Computed values

Zr7TiNi7As8H (Pm, monoclinic)
functional: r²SCAN
net magnetization: 0.0 μB per atom

Ti4GaGe (P-6, hexagonal)
functional: revTPSS
net magnetization: 0.0 μB per atom